Calculated properties

r²SCAN+rVV10 predicts that C9H7AgN2 in P21 has a volume per atom of 10.3 Å3/atom. DFT-r2SCAN gives PdPtCuIn in I-4m2 an unscreened plasma frequency of 6.87 eV, a r.m.s. Fermi speed of 11.0 ×10⁵ m/s, a ρλ of 11.5 ×10⁻¹⁶ Ω m², a minimum plasma frequency of 5.92 eV, a maximum plasma energy ħω_p of 8.46 eV and a figure of merit ρλ along the optimal transport axis of 7.62 ×10⁻¹⁶ Ω m². DFT-r2SCAN gives perovskite-type PrRh3B a Pr 5d projected DOS at the Fermi level (states/eV per Pr atom) of 0.079, a Rh 4d projected DOS at the Fermi level (states/eV per Rh atom) of 0.83 and a B 2p projected DOS at the Fermi level (states/eV per B atom) of 0.031. DFT-r2SCAN predicts that tetragonal Sr5In2As in #140 has a mean net atomic charge of Sr from Bader analysis of 1.22 e, a mean net atomic charge of In from Bader analysis of -1.81 e and a mean net atomic charge of As from Bader analysis of -2.20 e.